| compound | space group | case | method | work function [eV] |
|---|---|---|---|---|
| Sc3Zr | - | film with its surfaces parallel to the (0001) planes, ~8 Å thick, outermost Sc replaced by Lu | hybrid DFT (HSE06) | 3.93 |
| tetragonal Sc4Bi2O(100) slab | I4/mmm | 6.4 Å thick film | HISS | 3.39 |
| Hf3Te2 | I4/mmm | sheet, 1 layer | vdW-DF3-opt2 | 4.25 |
| orthorhombic ScTiNi(001) slab | Pnma | 7.3 Å thick film | vdW-DF2 | 3.37 |
| Zn2In3 | - | (100) film, about 11 Å thick | DFT (LDA) | 4.33 |
| CaRuCuSi2 | - | (100) film, about 8 Å thick, with Sr for the outermost Ca | HSE12s | 3.54 |
| tetragonal SrTiIr(100) slab | P4/nmm | 8.6 Å thick film | DFT (r2SCAN) | 2.98 |
| CrRh2 | - | (001) film, about 11 Å thick, with Mo for the outermost Cr | DFT (r2SCAN) | 4.95 |